formula & symmetry & case & theory & remark & density of states within about 0.4 eV of the Fermi level [states/eV per atom] \\
\hline
Zr5CuSb3 & P63/mcm & - & BEEF-vdW & - & 0.625 \\
TaMo & P4/nmm & neutral O interstitial, 32-atom cell & mBEEF & - & 0.631 \\
Nb5V3C3N5 & P3m1 & O substituting for N (site 3 of 5), 5% O & DFT-HSE06 & - & 0.350 \\
BaGaSbF & #129 & neutral interstitial nitrogen, 32-site supercell & GAM & doubtful & 0.177 \\